rhombohedral FePb$_3$SeTe$_3$ in R3m was studied in SevenNet-l3i5 (machine-learned potential) (remark: not the ground state), where its lowest optical phonon frequency at Γ (imaginary shown as negative) equals 12.63 cm^-1.
Ca2AsH in P-3m1 was studied in r2SCAN, where its cell volume per atom equals 25.4 A^3/atom.
rhombohedral LiLaTe$_2$ in R-3m was studied in HSE06, where its calculated band gap equals 1.68 eV.
Within r2SCAN, CdZn2In2O6 in R3m (-1.5% biaxial strain in the (11-20) plane) is found to have a cell volume per atom of 13.3 A^3/atom.
LuZnPO in R-3m (-0.8% uniaxial strain along [1-100]) was studied in PBEsol, where its cell volume per atom equals 15.4 A^3/atom.
rhombohedral Ba$_2$CuO$_2$F in R-3m was studied in PBEsol (remark: doubtful), where its electron band mass equals 1.25 m₀.
Within r2SCAN, Ba2ZrTiN4 in I-4 (remark: without LO-TO splitting) is found to have a highest-frequency Γ mode without LO–TO splitting of 817 cm^-1.
Within r2SCAN, MgHg2S3 in Cc is found to have a cell volume per atom of 24.8 A^3/atom.